Calculated properties

tetragonal LiNb$_{8}$O$_{10}$ (No. 141) was studied in r²SCAN, where its shear modulus G equals 68 GPa and its elastic modulus equals 181 GPa.
Mg8In (C2/m) was studied in r²SCAN, where its shear modulus G equals 21 GPa and its elastic modulus equals 55 GPa.
monoclinic Y$_{3}$InTe$_{2}$ (No. 12) was studied in r²SCAN+rVV10, where its shear modulus G equals 30 GPa and its elastic modulus equals 77 GPa.
Within r²SCAN, tetragonal Be$_{2}$PbSiP$_{4}$ (No. 82) is found to have a shear modulus G of 58 GPa and an elastic modulus of 141 GPa.
Within r²SCAN+rVV10, rhombohedral Sr$_{2}$PBr (No. 166) is found to have a shear modulus G of 22 GPa and an elastic modulus of 55 GPa.
Within r²SCAN, monoclinic MnCu$_{5}$ (No. 12) is found to have a shear modulus G of 56 GPa and an elastic modulus of 149 GPa.
Within r²SCAN, orthorhombic Sr$_{2}$Mn$_{2}$O$_{5}$ (No. 55) is found to have a shear modulus G of 84 GPa and an elastic modulus of 206 GPa.
Within r²SCAN+rVV10, ZnAl2GeN4 (I-42m) is found to have a shear modulus G of 116 GPa and an elastic modulus of 293 GPa.
tetragonal Pt$_{2}$Si (No. 139) was studied in r²SCAN, where its shear modulus G equals 75 GPa and its elastic modulus equals 203 GPa.
orthorhombic Ni$_{2}$B (No. 62) was studied in r²SCAN, where its shear modulus G equals 89 GPa and its elastic modulus equals 240 GPa.
LaPtAg (Cmcm) was studied in r²SCAN, where its shear modulus G equals 24 GPa and its elastic modulus equals 66 GPa.
Within r²SCAN, tetragonal SrPd$_{2}$Zn$_{2}$ (No. 139) is found to have a shear modulus G of 22 GPa and an elastic modulus of 60 GPa.
Within r²SCAN, rhombohedral Ti$_{3}$TaCo$_{8}$ (No. 160) is found to have a shear modulus G of 80 GPa and an elastic modulus of 212 GPa.
tetragonal AgCuAl$_{2}$S$_{4}$ (No. 121) was studied in r²SCAN, where its shear modulus G equals 28 GPa and its elastic modulus equals 76 GPa.
Within r²SCAN+rVV10, K3SnTe3 (P21/c) is found to have a shear modulus G of 9 GPa and an elastic modulus of 23 GPa.
monoclinic ordered Cd$_{0.5}$Zn$_{0.5}$Te$_{0.25}$Se$_{0.75}$ (No. 5) was studied in r²SCAN, where its shear modulus G equals 21 GPa and its elastic modulus equals 55 GPa.
Within r²SCAN, HfFe6Ge6 (P6/mmm) is found to have a shear modulus G of 88 GPa and an elastic modulus of 220 GPa.
orthorhombic HgGeTe (No. 44) was studied in r²SCAN+rVV10, where its shear modulus G equals 12 GPa and its elastic modulus equals 34 GPa.
Within r²SCAN+rVV10, YInSe3 (Pnma) is found to have a shear modulus G of 33 GPa and an elastic modulus of 84 GPa.
Within r²SCAN+rVV10, orthorhombic LiNdTi$_{2}$O$_{6}$ (No. 26) is found to have a shear modulus G of 76 GPa and an elastic modulus of 195 GPa.
Within r²SCAN, chalcopyrite CuGaSe2 (I-42d) is found to have a shear modulus G of 32 GPa and an elastic modulus of 84 GPa.
Within r²SCAN+U, triclinic Cr$_{6}$O$_{11}$ (No. 2) is found to have a shear modulus G of 115 GPa and an elastic modulus of 295 GPa.
cubic Y$_{3}$Cu$_{3}$Sb$_{4}$ (No. 220) was studied in r²SCAN, where its shear modulus G equals 54 GPa and its elastic modulus equals 134 GPa.
TmFeO3 (Pnma) was studied in r²SCAN, where its shear modulus G equals 91 GPa and its elastic modulus equals 236 GPa.